Relaxed structures from a DFT study of a free-standing (010) film of 6 cation layers cut from polar orthorhombic (Pca21) ZrO2; polar axis c, at -3% biaxial strain, bare

They can include metastable forms, forms that only their symmetry keeps from distorting, and reference structures, such as a clean host or a free molecule. Many lattices were held, and may come from another functional. Learned potentials proposed many of the starting structures, and made any amorphous part.

A film (24 O and 12 Zr atoms), relaxed in r2SCAN+rVV10:
36
Lattice="4.9321 0 0 0 5.115 0 0 0 29.5" pbc="T T F"
O 2.377 1.329 7.005
O 4.883 3.72 7.178
Zr 1.217 0.019 7.939
Zr 3.601 2.516 8.124
O 4.675 0.955 8.836
O 2.309 3.86 9.071
O 2.299 1.291 9.633
O 4.647 3.436 9.944
Zr 3.577 5.113 10.576
Zr 1.239 2.539 10.882
O 0.235 0.798 11.495
O 2.566 3.839 11.875
O 2.576 1.277 12.253
O 0.239 3.328 12.665
Zr 1.252 5.113 13.25
Zr 3.557 2.549 13.576
O 4.558 0.756 14.154
O 2.227 3.833 14.589
O 2.227 1.276 14.911
O 4.558 3.313 15.346
Zr 3.557 5.107 15.924
Zr 1.252 2.555 16.25
O 0.239 0.771 16.835
O 2.576 3.834 17.247
O 2.566 1.282 17.625
O 0.235 3.356 18.005
Zr 1.239 5.097 18.617
Zr 3.577 2.555 18.924
O 4.647 0.879 19.556
O 2.299 3.849 19.867
O 2.309 1.302 20.429
O 4.675 3.513 20.664
Zr 3.601 5.074 21.376
Zr 1.217 2.577 21.562
O 4.883 1.163 22.322
O 2.377 3.887 22.495
